Simulation summary

Q: What does transition-state theory on r2SCAN+rVV10 give for an Pt self-adatom at a close-packed step on Pt(100) (remark: this method missed its lab check on barriers; the program warned about an electronic state)?
A: The rate per path of hopping along the step's foot (25 °C) is 2.1 s⁻¹, the rate per path of hopping along the step's foot (100 °C) is 580 s⁻¹, the rate per path of hopping along the step's foot (250 °C) is 360000 s⁻¹ and the rate per path of hopping along the step's foot (400 °C) is 1.3e+07 s⁻¹.

Task: estimate the transition-state theory on r2SCAN+rVV10 result for a single Zr adatom at a B step (with a triangular microfacet) of Ir(111) (remark: this method missed its lab check on barriers).
Answer: rate per path of hopping along the step's foot (25 °C) 420 s⁻¹, rate per path of hopping along the step's foot (100 °C) 37000 s⁻¹, rate per path of hopping along the step's foot (250 °C) 5.9e+06 s⁻¹ and rate per path of hopping along the step's foot (400 °C) 9.9e+07 s⁻¹

Task: estimate the transition-state theory on RPBE with r2SCAN+rVV10's prefactor result for an isolated Zr atom adsorbed at the B-type ledge of Al(111) (triangular microfacet geometry) (remark: the same calculation in r2SCAN+rVV10 missed its lab check on barriers; the adatom is metastable, as it's lower once it enters or rearranges the surface; the prefactor is assumed, and may be tenfold off; only a scale, as the barrier is under 3 kT).
Answer: rate per path of hopping along the step's foot (400 °C) 1.2e+11 s⁻¹